Calculated properties

SevenNet-l3i5 (machine-learned potential) gives cubic Ba2PbTiO6 in No. 225 an E_form of -2.39 eV atom⁻¹. PET-OMat-S (machine-learned potential) gives trigonal VSiC2 in No. 156 an E_form of -0.03 eV atom⁻¹.